{"compound": "tetragonal BiNd₂", "space_group": "I4/mmm", "method": "r²SCAN+rVV10", "reflectance (450 nm) [%]": 42, "reflectance (550 nm) [%]": 43, "reflectance (633 nm) [%]": 39, "reflectance (650 nm) [%]": 39}
{"compound": "tetragonal PtNi₃", "space_group": "I4/mmm", "method": "r2SCAN meta-GGA", "reflectance (450 nm) [%]": 69, "reflectance (550 nm) [%]": 69, "reflectance (633 nm) [%]": 70, "reflectance (650 nm) [%]": 70}
{"compound": "orthorhombic GaPd₂Dy", "space_group": "Pnma", "method": "r2SCAN meta-GGA", "reflectance (450 nm) [%]": 49, "reflectance (550 nm) [%]": 51, "reflectance (633 nm) [%]": 55, "reflectance (650 nm) [%]": 55}
{"compound": "tetragonal Sn₃Au₄Sr₂Ge", "space_group": "P4̄m2", "method": "r2SCAN meta-GGA", "reflectance (450 nm) [%]": 45, "reflectance (550 nm) [%]": 55, "reflectance (633 nm) [%]": 59, "reflectance (650 nm) [%]": 60}